ensemble Monte Carlo (on r2SCAN's valleys corrected by HSE06) predicts that Rb2Li2SiO4 (P-1) (remark: still rising where the simulation ends) has an electron peak velocity v_peak at 600 K of 1.252 10⁷ cm/s.

ensemble Monte Carlo (on r2SCAN's valleys corrected by HSE06, with an input set by hand) predicts that chalcopyrite BeSnAs2 (bands: hse06, direction: fastest, kelvin: 600, field: 100, length: 50, height: 1.0) (remark: with an input chosen by hand, with couplings borrowed from higher states) has an electron peak velocity v_peak at 600 K of 0.581 10⁷ cm/s, an electric field to reach 90% of the maximum electron drift velocity at 600 K of 49 kV/cm, an electron drift velocity reduction from E_peak to 2E_peak (T = 600 K) of 9 %, an electron drift velocity at 100 kV/cm and 600 K of 0.58 10⁷ cm/s, an average energy per electron at 600 K in an electric field of 100 kV/cm of 0.261 eV and an electron ⟨v⟩ over the first 50 nm travelled at F = 100 kV/cm and T = 600 K of 0.74 10⁷ cm/s.

ensemble Monte Carlo (on r2SCAN's valleys corrected by HSE06, with an input set by hand) predicts that Ag2InGaO4 (P2/m) (bands: hse06, direction: fastest, kelvin: 600, field: 100, length: 50, mass: 0.4) (remark: with an input chosen by hand) has an electron peak velocity v_peak at 600 K of 1.43 10⁷ cm/s, an electric field to reach 90% of the maximum electron drift velocity at 600 K of 300 kV/cm, an electron drift velocity at 100 kV/cm and 600 K of 0.48 10⁷ cm/s, an average energy per electron at 600 K in an electric field of 100 kV/cm of 0.091 eV, an electron ⟨v⟩ over the first 50 nm travelled at F = 100 kV/cm and T = 600 K of 0.46 10⁷ cm/s and a μe along the field (Monte Carlo, 600 K) of 52 cm²/Vs.

ensemble Monte Carlo (on r2SCAN's valleys corrected by HSE06) predicts that Li2HgSiO4 (Pmn21) (bands: hse06, direction: fastest, kelvin: 600, field: 100, length: 50) has an electron peak velocity v_peak at 600 K of 1.701 10⁷ cm/s, an electric field to reach 90% of the maximum electron drift velocity at 600 K of 520 kV/cm, an electric field at peak electron drift velocity at 600 K of 740 kV/cm, an electron drift velocity reduction from E_peak to 2E_peak (T = 600 K) of 26 %, an electron drift velocity at 100 kV/cm and 600 K of 0.39 10⁷ cm/s and an average energy per electron at 600 K in an electric field of 100 kV/cm of 0.086 eV.

ensemble Monte Carlo (on r2SCAN's valleys corrected by HSE06) gives Rb2Cd3O4 (Cm) an electron peak velocity v_peak at 600 K of 1.263 10⁷ cm/s, an electric field to reach 90% of the maximum electron drift velocity at 600 K of 230 kV/cm, a μe along the field (Monte Carlo, 600 K) of 53 cm²/Vs, an average energy per electron at 600 K in an electric field of 100 kV/cm of 0.102 eV, an electron ⟨v⟩ over the first 50 nm travelled at F = 100 kV/cm and T = 600 K of 0.49 10⁷ cm/s and an electron drift velocity at 100 kV/cm and 600 K of 0.52 10⁷ cm/s.

ensemble Monte Carlo (on r2SCAN's valleys corrected by HSE06) gives wolframite InTaO4 (P2/c) (remark: with couplings borrowed from higher states) an electron peak velocity v_peak at 600 K of 0.821 10⁷ cm/s, an electric field to reach 90% of the maximum electron drift velocity at 600 K of 1400 kV/cm, a μe along the field (Monte Carlo, 600 K) of 10 cm²/Vs, an average energy per electron at 600 K in an electric field of 100 kV/cm of 0.094 eV, an electron ⟨v⟩ over the first 50 nm travelled at F = 100 kV/cm and T = 600 K of 0.09 10⁷ cm/s and an electron drift velocity at 100 kV/cm and 600 K of 0.10 10⁷ cm/s.